DFT results

1. trigonal Zn2CdSe2Te (P3m1): DFT (PBEsol) Hill shear modulus 19.89 GPa, Young's modulus E in the Hill approximation 53.03 GPa, elastic stiffness constant C11 80.51 GPa, elastic stiffness constant C12 37.19 GPa, elastic stiffness constant C13 35.44 GPa, elastic stiffness constant C33 102.7 GPa